Computed values

Within r2SCAN meta-GGA, orthorhombic BaGa in Pnma, no. 62 is found to have an interband ε$_{2}$ at 3 eV of 12 and an interband ε$_{2}$ at 5 eV of 5.0.
Within r2SCAN meta-GGA, Sc3PtSi3 in C2/m is found to have an interband ε$_{2}$ at 3 eV of 13 and an interband ε$_{2}$ at 5 eV of 11.
tetragonal ZrNb$_{2}$Ga$_{4}$ in I4/mmm, no. 139 was studied in r2SCAN meta-GGA, where its interband ε$_{2}$ at 0.5 eV equals 66, its interband ε$_{2}$ at 0.75 eV equals 48, its interband ε$_{2}$ at 1 eV equals 37, its interband ε$_{2}$ at 1.25 eV equals 31, its interband ε$_{2}$ at 1.5 eV equals 28 and its interband ε$_{2}$ at 2 eV equals 18.
Within r2SCAN meta-GGA, tetragonal ordered NiGa$_{0.8}$Al$_{0.2}$ in P4/mmm, no. 123 is found to have an interband ε$_{2}$ at 0.5 eV of 4.8, an interband ε$_{2}$ at 0.75 eV of 1.7, an interband ε$_{2}$ at 1 eV of 1.6, an interband ε$_{2}$ at 1.25 eV of 3.5, an interband ε$_{2}$ at 1.5 eV of 4.3 and an interband ε$_{2}$ at 2 eV of 8.6.
Within r2SCAN meta-GGA, tetragonal MgCu$_{4}$Al$_{8}$ in I4/mmm, no. 139 is found to have an interband ε$_{2}$ at 3 eV of 13 and an interband ε$_{2}$ at 5 eV of 5.0.
cubic Ta$_{3}$Al$_{3}$C in Fd-3m, no. 227 was studied in r2SCAN meta-GGA, where its interband ε$_{2}$ at 0.5 eV equals 43, its interband ε$_{2}$ at 0.75 eV equals 37, its interband ε$_{2}$ at 1 eV equals 36, its interband ε$_{2}$ at 1.25 eV equals 36, its interband ε$_{2}$ at 1.5 eV equals 30 and its interband ε$_{2}$ at 2 eV equals 22.
Within r2SCAN meta-GGA, Sr3Ag2In7 in R-3m is found to have an interband ε$_{2}$ at 3 eV of 9.5 and an interband ε$_{2}$ at 5 eV of 3.6.
hexagonal Sc$_{4}$ZnSnN$_{2}$ in P-6m2, no. 187 was studied in r2SCAN meta-GGA, where its interband ε$_{2}$ at 0.5 eV equals 42, its interband ε$_{2}$ at 0.75 eV equals 44, its interband ε$_{2}$ at 1 eV equals 41, its interband ε$_{2}$ at 1.25 eV equals 22, its interband ε$_{2}$ at 1.5 eV equals 18 and its interband ε$_{2}$ at 2 eV equals 12.
Within r2SCAN meta-GGA, rhombohedral LaY$_{2}$Ir$_{7}$Cu$_{2}$ in R-3m, no. 166 is found to have an interband ε$_{2}$ at 0.5 eV of 86, an interband ε$_{2}$ at 0.75 eV of 73, an interband ε$_{2}$ at 1 eV of 53, an interband ε$_{2}$ at 1.25 eV of 49, an interband ε$_{2}$ at 1.5 eV of 47 and an interband ε$_{2}$ at 2 eV of 26.
Within r2SCAN meta-GGA, Ru5Ir in P-62m is found to have an interband ε$_{2}$ at 3 eV of 33 and an interband ε$_{2}$ at 5 eV of 9.1.
Within r2SCAN meta-GGA, ScNiRhAu in Pmmm is found to have an interband ε$_{2}$ at 3 eV of 21 and an interband ε$_{2}$ at 5 eV of 6.6.
Within r2SCAN meta-GGA, orthorhombic HfNb$_{4}$In in Cmmm, no. 65 is found to have an interband ε$_{2}$ at 3 eV of 16 and an interband ε$_{2}$ at 5 eV of 11.
Ag2Zn5 in R-3m was studied in r2SCAN meta-GGA, where its interband ε$_{2}$ at 3 eV equals 12 and its interband ε$_{2}$ at 5 eV equals 2.3.
Within r2SCAN meta-GGA, tetragonal Ca$_{2}$Cu$_{3}$Ga$_{5}$ in P-4m2, no. 115 is found to have an interband ε$_{2}$ at 0.5 eV of 31, an interband ε$_{2}$ at 0.75 eV of 35, an interband ε$_{2}$ at 1 eV of 43, an interband ε$_{2}$ at 1.25 eV of 38, an interband ε$_{2}$ at 1.5 eV of 26 and an interband ε$_{2}$ at 2 eV of 25.
Sc6Sb2Te3Se in C2/m was studied in r2SCAN meta-GGA, where its interband ε$_{2}$ at 3 eV equals 8.2 and its interband ε$_{2}$ at 5 eV equals 7.6.
tetragonal Mg$_{4}$Ni$_{3}$Sn$_{8}$ in P-4m2, no. 115 was studied in r2SCAN meta-GGA, where its interband ε$_{2}$ at 3 eV equals 14 and its interband ε$_{2}$ at 5 eV equals 4.6.
Within r2SCAN meta-GGA, hexagonal CaAg$_{3}$Zn$_{2}$ in P6$_{3}$/mmc, no. 194 is found to have an interband ε$_{2}$ at 3 eV of 3.0 and an interband ε$_{2}$ at 5 eV of 3.3.
cubic CaAu$_{3}$Ga in Pa-3, no. 205 was studied in r2SCAN meta-GGA, where its interband ε$_{2}$ at 0.5 eV equals 71, its interband ε$_{2}$ at 0.75 eV equals 53, its interband ε$_{2}$ at 1 eV equals 55, its interband ε$_{2}$ at 1.25 eV equals 53, its interband ε$_{2}$ at 1.5 eV equals 39 and its interband ε$_{2}$ at 2 eV equals 22.
hexagonal BaAg$_{2}$ in P6/mmm, no. 191 was studied in r2SCAN meta-GGA, where its interband ε$_{2}$ at 3 eV equals 4.8 and its interband ε$_{2}$ at 5 eV equals 3.2.
Within r2SCAN meta-GGA, tetragonal Pd$_{15}$ZnBi$_{4}$ in P4/mmm, no. 123 is found to have an interband ε$_{2}$ at 3 eV of 12 and an interband ε$_{2}$ at 5 eV of 7.0.
LaCoGa4 in Pmma was studied in r2SCAN meta-GGA, where its interband ε$_{2}$ at 0.5 eV equals 20, its interband ε$_{2}$ at 0.75 eV equals 27, its interband ε$_{2}$ at 1 eV equals 33, its interband ε$_{2}$ at 1.25 eV equals 43, its interband ε$_{2}$ at 1.5 eV equals 44 and its interband ε$_{2}$ at 2 eV equals 31.
cubic ScTaRuRh in F-43m, no. 216 was studied in r2SCAN meta-GGA, where its interband ε$_{2}$ at 0.5 eV equals 80, its interband ε$_{2}$ at 0.75 eV equals 40, its interband ε$_{2}$ at 1 eV equals 23, its interband ε$_{2}$ at 1.25 eV equals 21, its interband ε$_{2}$ at 1.5 eV equals 20 and its interband ε$_{2}$ at 2 eV equals 15.
Within r2SCAN meta-GGA, tetragonal Mg$_{2}$AgGa$_{7}$ in P-4m2, no. 115 is found to have an interband ε$_{2}$ at 0.5 eV of 50, an interband ε$_{2}$ at 0.75 eV of 52, an interband ε$_{2}$ at 1 eV of 50, an interband ε$_{2}$ at 1.25 eV of 35, an interband ε$_{2}$ at 1.5 eV of 36 and an interband ε$_{2}$ at 2 eV of 36.
Within r2SCAN meta-GGA, Sc2Ag4In3 in P-3m1 is found to have an interband ε$_{2}$ at 0.5 eV of 48, an interband ε$_{2}$ at 0.75 eV of 47, an interband ε$_{2}$ at 1 eV of 43, an interband ε$_{2}$ at 1.25 eV of 45, an interband ε$_{2}$ at 1.5 eV of 30 and an interband ε$_{2}$ at 2 eV of 20.